Computed values

When the (010) face of orthorhombic lanthanum ruthenium boride (LaRu2B2) in Fddd (9.1 Å thick layer) is calculated with HSE03, the density of states within about 0.2 eV of the Fermi level is 0.432 states/eV per atom.
When cubic RuIr7 intermetallic in Fm-3m is calculated with DFT (PBEsol), the density of states within about 0.4 eV of the Fermi level is 0.934 states/eV per atom.
We ran r2SCAN+SOC on the (100) surface of Hf2Ti2BiSb in I4mm (4.0 Å film) (remark: doubtful: it includes the strain energy of another functional's geometry) and found that its surface energy is 1.54 J/m2.
When the (110) face of monoclinic platinum palladium arsenide (PtPd8As2) in C2/m (3.8 Å thick layer) is calculated with DFT (PBEsol), the work function is 4.76 eV.
We ran DFT-LDA on Hf substituting for Zr in ZrRh3Zn2 in P-3m1 (1 in 6) (remark: doubtful: it includes the strain energy of another functional's geometry) and found that its substitution energy is -0.34 eV.
We ran r2SCAN+rVV10 on bismuth on the tin site in triclinic Ge1 Sn2 Te4 in P-1 (substitution level 1/10) and found that its density of states within about 0.4 eV of the Fermi level is 0.356 states/eV per atom.
When antimony on the germanium site in tetragonal hafnium germanide (Hf2Ge) in I4/mcm (substitution level 1/8) is calculated with r2SCAN meta-GGA, the density of states within about 0.4 eV of the Fermi level is 0.371 states/eV per atom.
When a neutral nitrogen interstitial in monoclinic O1 Si10 Sr10 in C2/m (calculated in a cell of 42 atoms) is calculated with r2SCAN meta-GGA, the largest shift of a host atom is 0.223 Å.